Simulation summary

According to RPBE on rescaled rev-vdW-DF2 geometries, F substituting for one Si atom in the top layer of Si/Ti-terminated TiSi(210) (axes b < c < a, F relaxes off the site) (remark: the same calculation in rev-vdW-DF2 missed its lab check on pure metals) has an E_sub (F from HF(g) − ½H2(g), Si to Si(s)) of 0.02 eV and an E_segr from a like site at 5.0 Å depth to this site (negative if exothermic) of -1.75 eV.
At the BEEF-vdW on rescaled rev-vdW-DF2 geometries level, Mo_Si in the topmost plane of tetragonal WSi2(112) (Si termination) (remark: the same calculation in rev-vdW-DF2 missed its lab check on pure metals) shows a reaction energy ΔE for host + Mo(s) → Mo-substituted host + Si(s) of 1.77 eV and an E_segr from a like site at 4.4 Å depth to this site (negative if exothermic) of -0.29 eV.
At the rev-vdW-DF2 level, one boron atom incorporated on the silicon sublattice of NiSi at 0.3 Å below the Ni/Si-terminated (111) face (b < a < c setting) (remark: this method missed its lab check on pure metals) shows a B-on-Si defect formation energy E_f (chemical potentials: gas-phase BH3 − 3/2 H2 for B, elemental solid for Si) of 0.36 eV and an E_segr from a like site at 4.9 Å depth to this site (negative if exothermic) of 0.10 eV.
At the r2SCAN+rVV10 on rescaled rev-vdW-DF2 geometries level, the Si_Ti defect 1.3 Å beneath the Al-terminated (110) surface of Al3Ti (Si displaced from the lattice site after relaxation) (remark: the same calculation in rev-vdW-DF2 missed its lab check on pure metals) shows a reaction energy ΔE for host + Si(s) → Si-substituted host + Ti(s) of 2.62 eV and an E_segr from a like site at 4.0 Å depth to this site (negative if exothermic) of 0.26 eV.
At the rev-vdW-DF2 level, Ni occupying a single Al vacancy 2.7 Å below the γ-TiAl(110) surface with Al termination (indices in the basis of the four-atom cell's lattice vectors) (remark: this method missed its lab check on pure metals) shows a formation energy of substitutional Ni with respect to elemental solid Al and ferromagnetic bulk Ni of 0.28 eV and an E_segr from a like site at 5.5 Å depth to this site (negative if exothermic) of -0.07 eV.
According to RPBE on r2SCAN geometries, Rh on W's site in amorphous W2C (mean over sites) (remark: not checked against measurements; a learned potential made the glass) has a substitutional energy with respect to bulk rhodium and bulk tungsten of -0.06 eV.
At the RPBE on r2SCAN geometries level, Mg on Ti's site in amorphous TiSi (mean over sites) (remark: not checked against measurements; a learned potential made the glass) shows a substitutional energy with respect to bulk magnesium and bulk titanium of 1.24 eV.
At the BEEF-vdW on rescaled rev-vdW-DF2 geometries level, a single B_Ir defect on a site 4.6 Å under the stepped (211) surface of Ir (B displaced from the lattice site after relaxation) (remark: the same calculation in rev-vdW-DF2 missed its lab check on pure metals) shows a B-on-Ir defect formation energy E_f (chemical potentials: gas-phase BH3 − 3/2 H2 for B, elemental solid for Ir) of 0.72 eV.
According to BEEF-vdW on rescaled rev-vdW-DF2 geometries, one bromine atom incorporated on the rhodium sublattice of RhAl at 2.3 Å below the Al/Rh-terminated (110) face (remark: the same calculation in rev-vdW-DF2 missed its lab check on pure metals; metastable, as the impurity lies over 1 eV lower away from the site) has an E_sub (Br from HBr(g) − ½H2(g), Rh to Rh(s)) of 5.11 eV and an E_segr from a like site at 4.3 Å depth to this site (negative if exothermic) of -1.06 eV.
At the rev-vdW-DF2 level, germanium replacing one host atom in the outermost plane of the molybdenum (111) surface (remark: this method missed its lab check on pure metals) shows a reaction energy ΔE for host + Ge(s) → Ge-substituted host + Mo(s) of -1.78 eV and an E_segr from a like site at 5.2 Å depth to this site (negative if exothermic) of -2.19 eV.
According to rev-vdW-DF2, the δ-Ni2Si(100) slab in which one Ni atom 4.4 Å below the Ni-terminated surface is replaced by Cu (b < a < c setting) (remark: this method missed its lab check on pure metals; the clean slab may be magnetic) has a ΔE for host + Cu(s) → host with Cu replacing one Ni + Ni(s, ferromagnetic) of 0.73 eV.
At the BEEF-vdW on rescaled rev-vdW-DF2 geometries level, Ti-substituted NbSi2(10-12) (Si-terminated, one Si → Ti, site depth 1.9 Å) (remark: the same calculation in rev-vdW-DF2 missed its lab check on pure metals) shows a reaction energy ΔE for host + Ti(s) → Ti-substituted host + Si(s) of 1.02 eV and an E_segr from a like site at 4.1 Å depth to this site (negative if exothermic) of 0.02 eV.
At the BEEF-vdW on rescaled rev-vdW-DF2 geometries level, the C_Pt defect 1.0 Å beneath the Si-terminated (011) surface of PtSi (carbon atom shifts off its nominal site on relaxing, crystal axes b < a < c) (remark: the same calculation in rev-vdW-DF2 missed its lab check on pure metals) shows a ΔEf(C_Pt) vs. CH4(g) − 2 H2(g) and solid Pt of 3.96 eV and an E_segr from a like site at 4.0 Å depth to this site (negative if exothermic) of 0.02 eV.
According to RPBE on rescaled rev-vdW-DF2 geometries, the Al-terminated RuAl(100) slab with one Si atom substituted for Al in its uppermost atomic plane (remark: the same calculation in rev-vdW-DF2 missed its lab check on pure metals) has a reaction energy ΔE for host + Si(s) → Si-substituted host + Al(s) of 0.05 eV and an E_segr from a like site at 5.8 Å depth to this site (negative if exothermic) of 0.41 eV.
According to rev-vdW-DF2, ferromagnetic Ni(100) with one Ni atom at a depth of 1.7 Å replaced by C (C displaced from the lattice site after relaxation) (remark: this method missed its lab check on pure metals) has a formation energy of substitutional C from gaseous CH4, yielding 2 H2(g) and ferromagnetic bulk Ni of 1.88 eV and an E_segr from a like site at 5.2 Å depth to this site (negative if exothermic) of -1.15 eV.
At the RPBE on rescaled rev-vdW-DF2 geometries level, the Si-terminated Mo3Si(110) slab with one Pt atom substituted for Si in its uppermost atomic plane (remark: the same calculation in rev-vdW-DF2 missed its lab check on pure metals) shows a reaction energy ΔE for host + Pt(s) → Pt-substituted host + Si(s) of 1.02 eV and an E_segr from a like site at 3.2 Å depth to this site (negative if exothermic) of 0.27 eV.
At the RPBE on rescaled rev-vdW-DF2 geometries level, nickel replacing one host atom in the outermost plane of the palladium (111) surface (remark: the same calculation in rev-vdW-DF2 missed its lab check on pure metals; magnetic, but relaxed without spin) shows a formation energy of substitutional Ni with respect to elemental solid Pd and ferromagnetic bulk Ni of 0.35 eV.
According to RPBE on rescaled rev-vdW-DF2 geometries, Ge in place of one Al atom 2.2 Å below the Al/Ir-terminated IrAl(110) surface (remark: the same calculation in rev-vdW-DF2 missed its lab check on pure metals) has a reaction energy ΔE for host + Ge(s) → Ge-substituted host + Al(s) of 1.73 eV and an E_segr from a like site at 4.4 Å depth to this site (negative if exothermic) of -0.36 eV.
At the r2SCAN+rVV10 on rescaled rev-vdW-DF2 geometries level, the Si-terminated (112) slab of tetragonal MoSi2 with S substituted at one Si site 2.5 Å below the surface (remark: the same calculation in rev-vdW-DF2 missed its lab check on pure metals) shows a S-for-Si substitutional energy with μ(S) = E(H2S, gas) − E(H2, gas) and μ(Si) = E(solid Si) per atom of 1.05 eV and an E_segr from a like site at 4.4 Å depth to this site (negative if exothermic) of -0.03 eV.
According to BEEF-vdW on rescaled rev-vdW-DF2 geometries, a single Sc_Si defect 0.6 Å beneath the Si-terminated (111) surface of C54-TiSi2 (unit cell with a < b < c) (remark: the same calculation in rev-vdW-DF2 missed its lab check on pure metals; the clean surface is partly reconstructed; metastable, as a structure with a displaced host atom lies over 1 eV lower) has a reaction energy ΔE for host + Sc(s) → Sc-substituted host + Si(s) of 0.62 eV and an E_segr from a like site at 4.4 Å depth to this site (negative if exothermic) of -0.38 eV.
At the r2SCAN+rVV10 on rescaled rev-vdW-DF2 geometries level, the Ag_Al defect 2.5 Å beneath the Al/Sc-terminated (111) surface of Al3Sc (remark: the same calculation in rev-vdW-DF2 missed its lab check on pure metals) shows a reaction energy ΔE for host + Ag(s) → Ag-substituted host + Al(s) of 0.55 eV and an E_segr from a like site at 4.9 Å depth to this site (negative if exothermic) of 0.16 eV.
According to BEEF-vdW on rescaled rev-vdW-DF2 geometries, oxygen replacing one host atom in the outermost plane of the niobium (110) surface (O displaced from the lattice site after relaxation) (remark: the same calculation in rev-vdW-DF2 missed its lab check on pure metals; metastable, as the impurity lies lower away from the site) has an O-for-Nb substitutional energy with μ(O) = E(H2O, gas) − E(H2, gas) and μ(Nb) = E(solid Nb) per atom of -0.97 eV and an E_segr from a like site at 4.6 Å depth to this site (negative if exothermic) of -1.55 eV.
According to RPBE on rescaled rev-vdW-DF2 geometries, Ag-substituted Al3Ta(110) (Al-terminated, one Al → Ag, site depth 4.0 Å) (remark: the same calculation in rev-vdW-DF2 missed its lab check on pure metals) has a reaction energy ΔE for host + Ag(s) → Ag-substituted host + Al(s) of 1.32 eV.
At the r2SCAN meta-GGA level, Cu-for-W substitution in amorphous Ni55W45 (avg. over sites) (remark: not checked against measurements; a learned potential made the glass; only 1 site gave a value) shows a substitutional energy with respect to bulk copper and bulk tungsten of 0.70 eV.